When As2O6V (space group P2_1) is calculated with r²SCAN+U, the mean atomic volume is 13.4 Å³/atom.